Computed values

HISS gives nitrogen substituting for oxygen in amorphous InGaZnO₄ with a low density of 4.75 g/cm³ (at an O site originally bonded to Ga at 1.83 Å, In at 2.10 Å, In at 2.21 Å, Fermi level at the conduction band minimum, against ½N2 and ½O2) (remark: a learned potential made the glass; not checked against measurements, and a related check on crystals missed; one site in one model) a formation energy in charge state +1 of 7.08 eV and a formation energy in charge state -1 of 3.95 eV.

r²SCAN+rVV10 gives single Mg atom on suspended graphene with a one-ring pore (six C atoms removed) and O substituted at its 6 rim sites (remark: not checked against measurements) an E_b for penetration through the sheet, from the landing site of 0.26 eV.

r²SCAN+rVV10 predicts that atomic Cl adsorbed on hydroxylated α-Al2O3(0001), with 5.1 terminal OH and 5.1 bridging OH per nm² (coverage 0.73 per nm²) has a net Bader charge of the adsorbate of -0.28 e, an adsorbate-induced shift of the vacuum level of 0.05 eV and an absolute value of the Hirshfeld magnetic moment on the adsorbate of 0.59 Bohr magnetons.

r²SCAN+rVV10 gives the reaction Zr* + F* + C2H6(g) → Zr(C2H5)* + HF(g) at the added Zr atom (originally bonded to 6 F) on β-ZrF₄(100) with one ZrF₄ adunit (1.54 nm² cell) (remark: not checked against measurements) a reaction energy of ligand uptake of 2.08 eV.

r²SCAN on r²SCAN+rVV10 geometries predicts that an O atom (bonded to C and Al, and to Ir of the surface) of intact adsorbed AlMe2(OiPr) on bare Ir(111) (coverage 0.98 per nm²) (remark: partly dissociated, with a bond stretched by over 18%) has a ground-state partial charge on O from Bader analysis of -1.27 e, an atoms-in-molecules (AIM) charge on O with the core vacancy present and its charge counted of -0.79 e and a number of electrons gained by the adsorbate on core-hole formation from Bader analysis, which overestimates the charge transfer of 0.50.

optB88-vdW//r²SCAN+rVV10 predicts that the reaction MoOCl4 → MoCl4* + O* at a full inhibitor layer of butanal (bound by butanal → C4H7O* + ½ H2; 5.9 per nm²) on bare (110) face of molybdenum (1.54 nm² cell) (remark: not checked against measurements; a product has no bond to the surface, and might desorb) has a reaction energy from the separated reactants to the adsorbed products of -1.59 eV.

ωB97M-V//ωB97X-D3(BJ) gives the gas-phase dissociation TiCpMe3⁺ (rearranged) → TiCpMe2 + CH3⁺ (remark: not checked against measurements) a dissociation energy (T = 0 K) of 5.74 eV.

RPBE on r²SCAN geometries predicts that C on an interstitial site at the deformation-type I2 stacking fault on (0001) in titanium (No. 194) (remark: not checked against measurements; may be too low, as whole planes slid) has a defect–fault interaction energy at the energetically preferred fault site, negative if attractive of -0.155 eV.

RPBE on rescaled r²SCAN geometries gives an additional O atom in a-TaC (in one cell, at the most stable site, with nearby atoms Ta 2.02, Ta 2.09, Ta 2.10, Ta 2.10 Å away, without zero-point energy) (remark: not checked against measurements; the glass itself settled at a site, which makes this unsure; a most stable site has a host atom moved to another place, and a lower one may have been missed; a learned potential made the glass) a solution energy E_sol at the lowest-energy site (per atom, referenced to triplet O₂ gas) of -2.85 eV.

rev-vdW-DF2 gives Sc(cyclo[C(CH2)CHCHCHCH])(MeCp) adsorbed on Al/Sc-terminated Al3Sc(111) a shortest Sc–Al bond length between adsorbate and surface of 3.16 angstrom, a shortest Sc-Sc bond length at the adsorbate/surface interface of 3.50 angstrom, a shortest C–Al bond length between adsorbate and surface of 2.15 angstrom, a shortest C–Sc bond length between adsorbate and surface of 2.56 angstrom, a shortest H–Sc bond length between adsorbate and surface of 2.16 angstrom and a longest Sc–C bond in the adsorbed species of 2.57 angstrom.

scalar-relativistic ωB97M-V predicts that a pair of neutral Mo and Sb atoms in vacuum (lowest electronic state found, head-on collision, by centre-of-mass energy) (remark: not checked against measurements) has a minimum interatomic separation R_min in a collision at 1000 eV of 0.705 angstrom and a minimum interatomic separation R_min in a collision at 3000 eV of 0.504 angstrom.

r²SCAN+rVV10 gives monoclinic P21/c Hf₀.₅Zr₀.₅O₂ with 6.25% cation-site La doping and 1.56% of O sites vacant for charge compensation (clamped to the polar phase's (001) plane at +3% biaxial strain, in its own lowest orientation, one quasi-random Hf15Zr15La2O63 cell) (remark: not checked against measurements) a ⟨ε^S⟩, static relative permittivity of 20.0, an ε_zz(0) at fixed strain, z along the film normal, long and twofold axes perpendicular to z of 22.2, a direction-averaged optical permittivity of 4.68, a lowest principal clamped static permittivity ε^S of 17.1, an intermediate principal clamped static permittivity ε^S of 20.6 and a maximum principal value of the clamped static dielectric tensor (constant strain) of 22.3.

harmonic transition-state theory on rev-vdW-DF2 predicts that Al(C₂H₅)(CH₃O)(ads) → Al(CH₃O)(ads) + C₂H₅(ads) on Al₃Ta(110) with Al termination (remark: this method missed its lab check on barriers) has a decadic logarithm of the forward rate coefficient in s⁻¹ at 200 °C of 2.0, a decadic logarithm of the forward rate coefficient in s⁻¹ at 300 °C of 3.8, a decadic logarithm of the forward rate coefficient in s⁻¹ at 400 °C of 5.0 and a log10 of the backward rate constant in site⁻¹ s⁻¹ at 300 °C and unit coverages of 11.2.

HSE06 on r²SCAN+rVV10 geometries predicts that substitutional fluorine at the O site in the 180° polarization domain wall lying on (010) in Pca2_1 HfO₂ (with the tetragonal pattern kept and the polar layers in register, charge +1, defect at (0.25, 0.75, 0.25) of the non-polar parent's cell, 3-fold O site, one defect per 53 Å² of wall, wall moving with oxygen staying in its cation tetrahedron) (remark: not checked against measurements; uncorrected for its images' field, which can attract the wall) has an easier-direction activation barrier for a domain-wall step across the defect of 0.298 eV, a barrier to the wall stepping through the defect in the less favourable direction of 0.299 eV, an overall DW propagation barrier across the defect site (easier direction) of 0.304 eV and an overall DW propagation barrier across the defect site (harder direction) of 0.304 eV.

r2SCAN meta-GGA predicts that a pair made of an oxygen interstitial defect and substitutional arsenic (Oᵢ–As_Si) in elemental silicon-I (charge +1, Cs symmetry, local vibrational mode: the highest of 2, an asymmetric Si-O-Si stretch) has a harmonic ¹⁶O → ¹⁸O isotope shift for the defect O atom of -52.1 1/cm.

RPBE predicts that interfacial Hf at coincident Cu(111)/Ru(0001) (one solute atom per 0.72 nm², matched at 13:12 surface cells, rotated by 16.1°, Ru strained by -2.7% and -2.7%) (remark: the same calculation in r2SCAN missed its lab check; an idealized interface, with no sites tried inside the Ru; the conductor would break within itself first) has a Rice-Wang change in work of separation per solute atom, solute on the Cu fracture surface (negative if embrittling) of 0.68 eV.